Calculated properties

Task: estimate the r2SCAN+U result for AgVS2O8 [R-3, #148].
Answer: electric field gradient V_zz at Ag 4.14 ×10²¹ V/m², EFG asymmetry (Ag) 0.00, electric field gradient V_zz at V 7.33 ×10²¹ V/m², EFG asymmetry (V) 0.00, magnitude of the V quadrupole coupling constant 9.21 MHz and highest ν_NQR(V) 1.97 MHz

Q: What does DFT-r2SCAN give for Pt2GaSb [P-6m2]?
A: The electric field gradient V_zz at Ga is 4.44 ×10²¹ V/m², the EFG asymmetry (Ga) is 0.00, the magnitude of the Ga quadrupole coupling constant is 18.4 MHz, the highest ν_NQR(Ga) is 9.18 MHz, the electric field gradient V_zz at Sb is 3.11 ×10²¹ V/m² and the EFG asymmetry (Sb) is 0.00.

Q: What does r2SCAN+rVV10 give for TaRb2I8 [C2/m, #12]?
A: The electric field gradient V_zz at Rb is -4.50 ×10²¹ V/m², the EFG asymmetry (Rb) is 0.75, the magnitude of the Rb quadrupole coupling constant is 14.5 MHz, the highest ν_NQR(Rb) is 7.91 MHz, the electric field gradient V_zz at Ta is 8.50 ×10²¹ V/m² and the EFG asymmetry (Ta) is 0.16.

Q: What does r2SCAN+rVV10 give for RhCdRbCl6 [P312, #149]?
A: The electric field gradient V_zz at Rb is -3.62 ×10²¹ V/m², the EFG asymmetry (Rb) is 0.00, the magnitude of the Rb quadrupole coupling constant is 11.7 MHz, the highest ν_NQR(Rb) is 5.85 MHz, the electric field gradient V_zz at Cd is 3.29 ×10²¹ V/m² and the EFG asymmetry (Cd) is 0.00.